Computed values

With HSE06-D3(BJ)//r2SCAN+rVV10, we obtain for the reaction SiH2CH3* + H* → SiH2* + CH4(g) (elimination from an adsorbed fragment; the group's CH3 leaves with the other site's H) at the two atoms of one dimer (Ge-SiH2CH3 and Ge-H) on Si(001)-(2×1) with all other surface sites capped by H (periodic surface cell, 2.36 nm²) (remark: not checked against measurements; the path's product lies well above the lowest) a reaction energy (to the separated products) of 1.77 eV, a reaction energy (to the adsorbed products, before desorption) of 1.63 eV and a desorption energy of the gaseous product of 0.14 eV.